DFT results

* Sr3MnSb2O9 (P-3m1): r2SCAN+U mean Bader charge (Sr) 1.65 e, mean Bader charge (Mn) 1.61 e, mean Bader charge (Sb) 3.05 e, mean Bader charge (O) -1.41 e
* lithium dysprosium holmium selenide (Li₃Dy₂HoSe₆) (C2/m): r2SCAN mean electron mass 0.44 electron masses
* yttrium nickel germanide (YNi₅Ge₃) (Pnma): r2SCAN field gradient Vzz (Y) 2.33 ×10²¹ V/m², field gradient's asymmetry (Y) 0.47
* CrCs₂I₂Cl₂ (Cmce): HSE06 calculated least direct gap 3.32 eV, calculated band gap with spin-orbit coupling 3.31 eV